Computed values

According to HSE06+D3, In₁₂Y₁₁PrS₃₆ (space group Pm, monoclinic) has an average volume per atom of 26 Å³/atom.
At the RPBE level, η2-CuAl (space group C2/m) shows a RPBE-calculated nitrogen adsorption energy ΔE_N* of -0.57 eV.
At the r2SCAN+rVV10 level, GaSr₂Si (space group Amm2, orthorhombic) shows a D_calc of 3.90 g cm⁻³, an energy relative to competing phases of 5 meV/atom, an atomization energy per atom of 3.48 eV/atom and a density of states at the Fermi energy of 0.37 per eV per atom.
At the r²SCAN level, the (11-20) surface of Hf5CuPb3 (space group P63/mcm) shows an E_surf of 1.4 J/m^2.
At the r²SCAN level, the (011) surface of Fe4Ni (space group Fmmm) shows an E_surf of 2.5 J/m^2.
According to r²SCAN, the (101) surface of BaMgTe2 (space group Pnma) (remark: perhaps lowered by a distortion) has an E_surf of 0.4 J/m^2.
According to r2SCAN+rVV10, Ba₂GeSi₃O₁₀ (space group P2₁, monoclinic) has a ΔH_f of -3.0 eV/atom.
According to r²SCAN, perovskite InLaO₃ has a D_calc of 7.12 g cm⁻³, an energy relative to competing phases of -31 meV/atom and an atomization energy per atom of 5.76 eV/atom.
At the r2SCAN+rVV10 level, BiSbTe₂ (space group P3m1, trigonal) shows an average volume per atom of 34 Å³/atom.
According to r²SCAN, the (112) surface plane of Ir₃Fe₁₃ (space group P4/mmm, tetragonal) has an E_surf of 2.7 J/m^2.
According to r2SCAN+rVV10, the (102) surface of Cs2WSe4 (space group Pnma) has an E_surf of 0.2 J/m^2.
At the r²SCAN level, Ga₂Cu₂Te₃S (space group C2, monoclinic) shows a shear modulus μ of 30 GPa and a modulus of elasticity in tension of 78 GPa.
At the r²SCAN level, Cu₃Mg₉Sr (space group C2/m, monoclinic) shows a D_calc of 3.07 g cm⁻³, an energy relative to competing phases of 58 meV/atom, an atomization energy per atom of 2.26 eV/atom and a density of states at the Fermi energy of 0.45 per eV per atom.
According to r²SCAN, Bi₂Th (space group Pnma, orthorhombic) has a ΔH_f of -0.7 eV/atom.
At the r²SCAN level, the (001) surface plane of MgAg₂GeTe₄ (space group I4̄2m, tetragonal) shows an E_vac − E_VBM of 5.1 eV.
At the r²SCAN level, Zn₁₀Rh₁₈NiB₈ (space group P4/mbm, tetragonal) (remark: the magnetic order is undecided) shows a largest site-resolved magnetic moment of 1.06 μB, a J_s of 0.05 T, a magnitude of the spin polarisation P at the Fermi energy of 5 % and an energy of the lowest non-ferromagnetic order relative to the ferromagnetic state of 4 meV per magnetic atom.
At the r2SCAN+rVV10 level, Na₂O₂·8H₂O (space group C2/c, monoclinic) shows a self-trapped hole level depth of 3.40 eV and a hole self-trapping energy of 1.666 eV.
At the r²SCAN level, Fe₄U₃Ge₄ (space group Immm, orthorhombic) shows a ΔH_f of -0.3 eV/atom.
At the r²SCAN level, the (103) surface of Ag16InGa7B8Se32 (space group I-4) (remark: may be polar) shows an E_surf of 0.5 J/m^2.
According to r²SCAN, FeTbSi₂ (space group P2₁/m, monoclinic) has a shear modulus μ of 76 GPa and a modulus of elasticity in tension of 183 GPa.
At the HSE level, PtAgPS₂ (space group Cmc2₁, orthorhombic) shows a calculated energy band gap of 1.0 eV.
Measurements on As2Se3 (phase not stated) find a formation enthalpy of -24.5 kcal/mol (298 K). According to HSE06+D3, As₂Se₃ (space group Pnma, orthorhombic) has a ΔH_f of -0.1 eV/atom.
At the r²SCAN level, the neutral oxygen vacancy in Sc₂MgO₄ (space group Fd3̄m, cubic) shows a vacancy-induced change in total magnetic moment of 0.00 μB.
At the r2SCAN+rVV10 level, the (311̄) surface plane of Hg₅Se (space group C2/m, monoclinic) shows an E_surf of 0.4 J/m^2.